DFT results

formula & space group & case & method & calculated E_g [eV] \\
\hline
SrAuP & Immm, #71 & (100) surface, 4.3 Å thick layer & r²SCAN+SOC & 0.7 \\
MoNi8 & I4/mmm, #139 & (100) surface, 11.2 Å thick layer & HSE & 0.0 \\
Au6In3Sb2 & P21/c, #14 & - & rev-vdW-DF2 & 0.0 \\
Mg2SeTe & R3m & - & revTPSS & 2.0 \\
MnAu2Ag & I-4m2, #119 & (100) surface, 8.0 Å thick layer & HSEsol & 0.0 \\
Y2PtAl & P4/mmm, #123 & - & LDA & 0.0 \\
BaGaGeH & P3m1, #156 & - & r²SCAN & 0.6 \\
HfAuN & - & (010)-oriented slab, with a thickness of about 10 Å, orientation given in the ordered crystal's own axes & TM & 0.0 \\
FrRbK2Br2Cl2 & P2/m, #10 & - & M06-SX & 5.6 \\
In4AlPAs4 & I-4m2, #119 & (100) surface, 4.2 Å thick layer & HSE & 2.2 \\
In3Sb2 & P-3m1, #164 & (10-10) surface, 17.0 Å thick layer & r²SCAN & 0.0 \\
InGaAsSb & Cm & (010) surface, 6.5 Å film & r²SCAN & 0.5 \\
ScOsGe & P-62m, #189 & (10-10) surface, 18.0 Å thick layer & GGA-PBEsol & 0.0 \\
Ag5Cu4 & Fmm2, #42 & (010) surface, 17.6 Å thick layer & HSE & 0.0 \\
Pd8SbP2 & C2/m, #12 & (100) surface, 10.6 Å thick layer & HSE & 0.0 \\
Zr2Ti2VN5 & I4mm, #107 & (110) surface, 8.7 Å thick layer & HISS & 0.0 \\
LaIrGe2 & Cmcm, #63 & - & HISS & 0.0 \\
MgAu2AgAl2 & P-3m1 & (11-20) surface, 9.0 Å film & LDA & 0.0 \\
aluminum orthoniobate & C2/c, #15 & - & HSE & 4.3 \\
FeIr5 & Cm, #8 & (010) surface, 5.4 Å thick layer & LDA & 0.0 \\
SrAg2Te2 & C2/c, #15 & (001) surface, 10.1 Å thick layer & HSE & 2.3 \\
Mg3Pd & - & (11-20)-oriented slab, ca. 12 Å thick, outermost magnesium exchanged for lithium & HSE & 0.0 \\
CdHgZn2Se4 & Pm, #6 & - & r²SCAN & 0.7 \\
In3P2As & Pmn21, #31 & - & HSE & 0.9 \\